Computed values

mBEEF predicts that HfRuGa5 (P4/mmm) has a D(E) averaged from about 0.4 eV below to about 0.4 eV above EF of 0.347 states/eV per atom.

N12 gives ZrTi2MoZn2 (No. 65) a D(E) averaged from about 0.4 eV below to about 0.4 eV above EF of 0.846 states/eV per atom and a mixing energy relative to Ti3MoZn2 and Zr3MoZn2 in the Cmmm structure of 35.82 meV/atom.

r2SCAN+SOC predicts that Pd7Cu3 (C2/m) has a D(E) averaged from about 0.4 eV below to about 0.4 eV above EF of 0.966 states/eV per atom.

HISS gives La2Cu4Ga3Sn (No. 21) a D(E) averaged from about 0.4 eV below to about 0.4 eV above EF of 0.410 states/eV per atom.

r2SCAN+D3(BJ)-ATM gives Sr2In (No. 157) a D(E) averaged from about 0.4 eV below to about 0.4 eV above EF of 0.850 states/eV per atom.

rVV10 gives SrPdAg4 (No. 216) (remark: doubtful: the average over energy may be far from the value at the Fermi level itself, and can even change the other way) a D(E) averaged from about 0.4 eV below to about 0.4 eV above EF of 0.300 states/eV per atom.

HSEsol gives Se replacing O (site 2 of 5) in Y3WO7 (No. 20) (1 in every 28 substituted) a D(E) averaged from about 0.4 eV below to about 0.4 eV above EF of 0.001 states/eV per atom.

GGA-PBEsol predicts that Y4Ga3Al (Pmm2) has a D(E) averaged from about 0.4 eV below to about 0.4 eV above EF of 0.874 states/eV per atom.